First-principles data

Task: estimate the r2SCAN meta-GGA result for Sc2CoAl3 in P63/mmc.
Answer: E_f -0.5 eV/atom

Q: What does r2SCAN+rVV10 give for ordered K1.5Li0.5Se in Ibam, no. 72?
A: The E_f is -1.3 eV/atom.

Q: What does r2SCAN meta-GGA give for CuAgAu in C2/m, no. 12?
A: The E_f is 0.0 eV/atom.

Task: estimate the r2SCAN+rVV10 result for C9H14Br2N4 in P21/m, no. 11.
Answer: E_f -0.1 eV/atom

Q: What does r2SCAN+rVV10 give for PtSBr2 in P-1, no. 2?
A: The E_f is -0.3 eV/atom.

Task: estimate the r2SCAN meta-GGA result for TiPd5Pt6 in Immm, no. 71.
Answer: E_f -0.3 eV/atom

Task: estimate the r2SCAN meta-GGA result for MnNi5S in P4/mmm, no. 123.
Answer: E_f -0.2 eV/atom

Task: estimate the r2SCAN meta-GGA result for FeCoIr2Be2Si2 in P-4m2.
Answer: E_f -0.6 eV/atom